| Formula | Symmetry | Theory | Static dielectric constant ε_0 |
|---|---|---|---|
| ScInTe3 | #160 | r2SCAN+rVV10 | 14.7 |
| Bi17W3O34 | #1 | r2SCAN+U, with HSE06's ε∞ | 27.6 |
| ZnGaPS | #160 | HSEsol | 9.6 |
| Cu2MgSiSe2S2 | #5 | r2SCANh | 8.0 |